DFT results

Na3Li3As2 [P3m1] was studied in revPBE, where its hole mass (harmonic mean over directions) equals 0.321 m_e.
Within vdW-DF-cx, ZrHf3O8 [P2/m] (on the lattice of ZrTi3O8) (remark: doubtful) is found to have a mean electron effective mass of 0.63 electron masses.
AlAuTe<sub>2</sub> [P-3m1, #164] was studied in LAK, where its formation energy equals -0.03 eV per atom.
A 2D form of CrNbS<sub>4</sub> was studied in DFT (LDA) (remark: not the ground state), where its net magnetic moment equals 0.34 μB per atom.
S<sub>2</sub>Se<sub>4</sub>Sn<sub>3</sub> [P-3m1, #164] was studied in RPBE (remark: doubtful: it includes the strain energy of another functional's geometry), where its formation energy equals -0.23 eV per atom.
AlB<sub>3</sub>N<sub>3</sub>P [P3m1, #156] (pressurized to 1 GPa) was studied in DFT (LDA), where its density of states within about 0.2 eV of the Fermi level equals 0.089 states/eV per atom.
Within DFT-PBEsol, Heusler Fe<sub>2</sub>GeMn (remark: not the ground state) is found to have a density of states within about 0.2 eV of the Fermi level of 1.023 states/eV per atom, a mean Fermi velocity of 1.393 10⁵ m/s, a spin polarisation near the Fermi level of 93.48 % and a largest spin moment on one atom of 2.453 μB.
Within PET-OMat-S (machine-learned potential), Eu4HgSnS6 [P-3m1] is found to have a formation energy of -1.49 eV per atom.
BaFe<sub>2</sub>O<sub>8</sub>Si<sub>2</sub> [P-3c1, #165] was studied in PBE+U, where its net magnetic moment equals 0.00 μB per atom.
HgS<sub>6</sub>Zn<sub>5</sub> [P3m1, #156] was studied in Stillinger-Weber (force field), where its lowest optical phonon at the zone centre (negative if imaginary) equals 32.79 cm⁻¹.
Within DFT-PBEsol, BaPbO3 [Imma] (-0.5% uniaxial strain along [100]) is found to have an energy relative to the unstrained cell of 0.231 meV/atom and a uniaxial stress, positive in tension of -0.776 GPa.
Within DFT-r2SCAN, wurtzite GeC [P63mc] is found to have a formation energy of 0.32 eV per atom.
Within revPBE, Ge<sub>2</sub>O<sub>6</sub>TiZr [I4mm, #107] (remark: doubtful: it includes the strain energy of another functional's geometry) is found to have a formation energy of -2.08 eV per atom.
ordered AlSb<sub>0.5</sub>As<sub>0.5</sub> [P-4m2, #115] was studied in DFT-PBEsol, where its formation energy equals -0.24 eV per atom.
Within DFT (LDA), ordered Sn<sub>0.125</sub>Si<sub>0.875</sub> [P2<sub>1</sub>/m, #11] (-1.6% [001] uniaxial strain) is found to have a volume of 21.0 Å³ per atom.
Ga2AlP2N [P3m1] was studied in r2SCAN+D3(BJ), where its volume equals 17.1 Å³ per atom.
Cl<sub>2</sub>P<sub>2</sub>TaY [P-6m2, #187] was studied in SCAN, where its calculated band gap equals 0.00 eV.
Within SevenNet-0 (machine-learned potential), FNa<sub>2</sub>Te<sub>2</sub>Y [Cmmm, #65] is found to have a shear modulus (Hill average) of 15.90 GPa, a Young's modulus (Hill average) of 40.63 GPa, a Poisson's ratio (Hill average) of 0.278, a longitudinal speed of sound in a polycrystal of 3.659 km/s, a transverse speed of sound in a polycrystal of 2.029 km/s and an elastic Debye temperature of 218.2 K.
Within DFT-PBEsol, a 2D form of C (uniaxial ΔL/L<sub>0</sub> = -1% along the in-plane direction orthogonal to a shortest lattice vector) (remark: doubtful: the k-mesh, or the interpolation on it, may be too coarse; without LO-TO splitting) is found to have a highest zone-center phonon frequency of 1610 cm⁻¹.
Within DFT-PBEsol, rock-salt CsH [Fm-3m, #225] (remark: without LO-TO splitting) is found to have a highest zone-center phonon frequency of 402 cm⁻¹.
A 2D form of Ce<sub>2</sub>I<sub>2</sub>Te (in the La<sub>2</sub>TeI<sub>2</sub> lattice) was studied in revPBE, where its net magnetic moment equals 0.46 μB per atom.
Within DFT-PBEsol, CoMoW<sub>2</sub> [Fm-3m, #225] ([111] axis strained by +1.6%, remaining dimensions unchanged) is found to have a density of states within about 0.2 eV of the Fermi level of 1.019 states/eV per atom, a spin polarisation near the Fermi level of -16.89 %, a largest spin moment on one atom of 1.159 μB, an energy relative to the unstrained cell of 4.948 meV/atom and a uniaxial stress, positive in tension of 6.861 GPa.
Ge<sub>2</sub>IrMo [P2<sub>1</sub>, #4] was studied in DFT-r2SCAN, where its density of states within about 0.2 eV of the Fermi level equals 0.602 states/eV per atom.
Within WC, Li<sub>2</sub>NbO<sub>6</sub>Ta [R-3, #148] is found to have a calculated smallest direct gap of 2.924 eV.